a 6-atom Mo cluster on monolayer MoS2, unreacted with the surface by PBEsol (remark: the same calculation in r2SCAN+rVV10 missed its lab check) -> energy of the heaped or upright form less the flat-lying form -2.82 eV
Mo 6-atom cluster supported on TiN(111) with a complete NH layer occupying the next layer of N sites, no reaction with the surface by PBEsol (remark: the same calculation in r2SCAN+rVV10 missed its lab check; rests on an intact structure that is metastable against reacting with the surface; an idealized termination) -> energy of the heaped or upright form less the flat-lying form -4.65 eV